1. Ag3Br7Ru (No. 8): r2SCAN+rVV10 magnetization 0.081 T, spin polarization at the Fermi level -82 %